DFT results

Crystal, Method, Remark, log10 of the thermal desorption rate constant k_des in s⁻¹ at 200 °C, log10 of the thermal desorption rate constant k_des in s⁻¹ at 300 °C, log10 of the thermal desorption rate constant k_des in s⁻¹ at 400 °C
MoOCl3 on Mo(110), detailed balance with unit sticking on r2SCAN+rVV10//rev-vdW-DF2, "the same calculation in rev-vdW-DF2 missed its lab check on binding energies; some starts fell apart, so it may be short-lived", -41.9, -31.3, -23.8